Calculated properties

Pd at a Σ3(110) twist GB in bcc Mo, one segregated atom for every 0.84 nm² of boundary / DFT-PBEsol (remark: only its sign in r2SCAN was checked against measurements) / change in Griffith work of interfacial separation per solute atom (Rice-Wang, negative if embrittling), solute at the energetically preferred site on either fracture surface: -0.67 eV